Au substituting for Ir in Mg2Ir2Si in C2/m (1 in 12) was studied in DFT (LDA) (remark: doubtful: it includes the strain energy of another functional's geometry), where its substitution energy equals 1.1 eV.

Within hybrid DFT (HSE06), Ag substituting for Al in Nb2AlC MAX phase in P63/mmc (1 in 8) (remark: doubtful) is found to have a substitution energy of 1.7 eV.

Within DFT (r2SCAN), a substitutional Zn impurity at the B site in NaBTiO4 in I-4, no. 82 (1 in every 5 substituted) is found to have a substitution energy of 5.2 eV.

Within r²SCAN+SOC, a substitutional Ir impurity at the Si site in linzhiite (FeSi2) (1 in every 16 substituted) is found to have a substitution energy of 0.6 eV.

Within DFT (r2SCAN), Sn substituting for Ta in Ta2GaC MAX phase in P63/mmc (1 in 16) is found to have a substitution energy of 4.5 eV.

A substitutional Si impurity at the Sn site in Ag2Sn in C2/m, no. 12 (1 in every 12 substituted) was studied in DFT (LDA) (remark: doubtful: it includes the strain energy of another functional's geometry), where its substitution energy equals 0.6 eV.

Within DFT (r2SCAN), a substitutional N impurity at the O site (site 1 of 6) in CoI2O6 in P21, no. 4 (1 in every 24 substituted) is found to have a substitution energy of 3.9 eV.

Within hybrid DFT (HSE06), As substituting for Si (10-fold site) in Co2AuSi4 in R-3m (1 in 16) is found to have a substitution energy of 0.5 eV.

Within optB88-vdW, a substitutional Zn impurity at the Nb site in CrB-type NbB in Cmcm, no. 63 (1 in every 14 substituted) (remark: doubtful: it includes the strain energy of another functional's geometry) is found to have a substitution energy of 3.0 eV.

Within DFT (r2SCAN), S substituting for Se (site 2 of 5) in Cd5ZnSe5Te in P1 (1 in 10) is found to have a substitution energy of -0.1 eV.

Within DFT (r2SCAN), a substitutional Co impurity at the Pt site in PtPdCuSn in I-4m2, no. 119 (1 in every 8 substituted) (remark: doubtful) is found to have a substitution energy of 1.3 eV.

Within r²SCAN+D3(BJ), a substitutional Cu impurity at the Ag site in SrAg2GeS4 in I222, no. 23 (1 in every 8 substituted) is found to have a substitution energy of 0.0 eV.

Within MACE-MPA-0 (machine-learned potential), a substitutional Sb impurity at the Ru site in BaSrRu2O6 in I-42m, no. 121 (1 in every 6 substituted) is found to have a substitution energy of -1.4 eV.

Within DFT (r2SCAN), a substitutional Bi impurity at the Mo site (next to 6 S) in NbMo3S7Se in Pm, no. 6 (1 in every 6 substituted) (remark: doubtful: it includes the strain energy of another functional's geometry) is found to have a substitution energy of 5.2 eV.

Within DFT-PBEsol, Ca substituting for Mg in MgHf2Zr in P4mm (1 in 9) is found to have a substitution energy of 0.9 eV.

Within MS-B86bl, a substitutional Mg impurity at the Bi site in PtPdAuBi in F-43m, no. 216 (1 in every 8 substituted) (remark: doubtful: it includes the strain energy of another functional's geometry) is found to have a substitution energy of -1.2 eV.

Within DFT-PBEsol, Sn substituting for Al (3-fold site) in BaSr4InAl5 in P-6m2 (1 in 20) is found to have a substitution energy of -0.9 eV.

A substitutional Nb impurity at the Ta site in Sr3Ta2O7 in I4/mmm, no. 139 (1 in every 4 substituted) was studied in vdW-DF (remark: doubtful: it includes the strain energy of another functional's geometry), where its substitution energy equals 0.1 eV.

A substitutional Tl impurity at the In site (next to 8 In, 2 La and 2 Y) in LaYIn6 in P4/mmm, no. 123 (1 in every 24 substituted) was studied in r²SCAN+D3(BJ), where its substitution energy equals 0.3 eV.

A substitutional Si impurity at the Ga site (site 1 of 3) in In3Ga3Al2Sb8 in Cm, no. 8 (1 in every 9 substituted) was studied in r²SCAN+rVV10+SOC (remark: doubtful: it includes the strain energy of another functional's geometry), where its substitution energy equals 1.4 eV.

Within r²SCAN+D3(BJ)-ATM, a substitutional Bi impurity at the Te site (site 6 of 8) in Cd3Hg5Te8 in Cm, no. 8 (1 in every 16 substituted) is found to have a substitution energy of 1.4 eV.

Within vdW-DF3-opt1, a substitutional Sb impurity at the As site in Ba3Ca3As2P4 in P-62m, no. 189 (1 in every 6 substituted) (remark: doubtful: it includes the strain energy of another functional's geometry) is found to have a substitution energy of 0.3 eV.

A substitutional Zn impurity at the Co site (next to 10 Co and 2 W) in WCo8 in I4/mmm, no. 139 (1 in every 24 substituted) was studied in DFT-PBEsol, where its substitution energy equals 0.1 eV.

A substitutional Ga impurity at the Cd site (site 2 of 2) in MgCd2Te3 in Cc, no. 9 (1 in every 12 substituted) was studied in AM05 (remark: doubtful: it includes the strain energy of another functional's geometry), where its substitution energy equals 0.8 eV.

A substitutional Br impurity at the Se site in Cs2NbSeCl5 in I4mm, no. 107 (1 in every 4 substituted) was studied in DFT (r2SCAN), where its substitution energy equals -0.8 eV.

A substitutional Br impurity at the I site (3-fold site) in PtPbBi6I12 in R-3, no. 148 (1 in every 24 substituted) was studied in MACE-MPA-0+D3(BJ) (machine-learned potential), where its substitution energy equals -0.3 eV.

A substitutional Hf impurity at the Ti site in TiRuSi in Pnma, no. 62 (1 in every 8 substituted) was studied in BLYP (remark: doubtful: it includes the strain energy of another functional's geometry), where its substitution energy equals -0.2 eV.

Within r²SCAN+SOC, a substitutional Lu impurity at the Sc site in LaScTiIr2 in I-4m2, no. 119 (1 in every 5 substituted) is found to have a substitution energy of 0.4 eV.

A substitutional Ag impurity at the Mn site in MnFe2Al in I4/mmm, no. 139 (1 in every 8 substituted) was studied in DFT (r2SCAN) (remark: doubtful: it includes the strain energy of another functional's geometry), where its substitution energy equals 3.4 eV.

A substitutional Rb impurity at the Ba site in KBaSb in P63/mmc, no. 194 (1 in every 12 substituted) was studied in DFT (LDA) (remark: doubtful: it includes the strain energy of another functional's geometry), where its substitution energy equals 1.5 eV.

Within DFT-PBEsol, Sb substituting for Si in IrPtSi4 in Fddd (1 in 16) is found to have a substitution energy of 1.4 eV.

Within r²SCAN+SOC, a substitutional Al impurity at the Si site in Zn2GeSiAs4 in I-42m, no. 121 (1 in every 4 substituted) is found to have a substitution energy of -0.6 eV.